Calculated properties

| Formula | System | Method | Remark | Result |
|---|---|---|---|---|
| single Ga adatom on fully H-passivated 4H-SiC(0001), one H on every outermost Si atom | - | DFT-PBEsol | the same calculation in r2SCAN+rVV10 missed its lab check on barriers | E_a for hopping along the fast-diffusion direction 0.057 eV |
| amorphous InGaZnO_x (In/Ga/Zn molar ratio 2/1/2) | Ga atom (bonded to 4 O at 1.82 to 1.88 Å) (the higher in coupling of 2 such), defect-free, quenched sample 5 | r2SCAN with semicore states | such values missed their lab check; a learned potential made the glass | gallium-71 quadrupolar coupling C_Q 20.9 MHz |
| Ge(100)-(2×1) with coadsorbed SH and H (one pair per dimer, all SH along one edge of the dimer row) | band of the S-H stretch of weakly hydrogen-bonded SH bonded to Ge (one mode per cell) at the reacting site after the step S-H* + MoO2Cl2 → S-MoO2Cl* + HCl, 1.3 nm² cell | r2SCAN+rVV10 | the product may have lower forms | vibrational frequency in the harmonic approximation 2603 1/cm; harmonic vibrational frequency upon H-to-D isotopic substitution 1869 1/cm |
| hydroxylated α-cristobalite SiO₂(101) (single silanols, 4.9 OH/nm²) | band of the bend of OH bonded to Si (the highest in wavenumber of 3 such; 2 modes per cell) at the reacting site after the step Ge-O-H* + HfCl4 → Ge-O-HfCl3* + HCl (earlier: GeCl4 binds at O-H and loses Cl as HCl, then H2O replaces the grafted group's Cl with OH, releasing HCl (three times)), 1.6 nm² cell | rev-vdW-DF2 | not checked against measurements; the product may have lower forms | integrated IR absorption intensity per cell, polarised along the surface normal 26 km/mol |